formula & symmetry & system & theory & remark & highest Γ-point phonon frequency [1/cm] \\
\hline
tetragonal ScBaSiF & P4/nmm & biaxial ε$_{∥}$ = -0.75%, (100) plane & HISS & without LO-TO splitting & 331 \\
tetragonal ZnRuBaGe$_{2}$ & I$\bar{4}$m2 & - & DFT-PBEsol & without LO-TO splitting & 230 \\
orthorhombic Al$_{2}$In$_{2}$NAs$_{3}$ & Amm2 & - & DFT-r2SCAN & without LO-TO splitting & 597 \\
monoclinic AlPO$_{4}$ & P2$_{1}$ & biaxial ε$_{∥}$ = +2.4%, (001) plane & HISS & without LO-TO splitting & 1310 \\